{"formula": "(001) scheelite-type BaMoO4 surface", "case": "12.6 Å film", "xc": "HSE", "E_surf [J/m2]": 0.35}
{"formula": "Al4 Sc1 Ti2", "sg": "No. 139", "case": "neutral Al_Ti defect, 28-atom cell, from the pure elements", "xc": "PET-MAD-S 1.6 (machine-learned potential)", "formation energy [eV]": 0.49}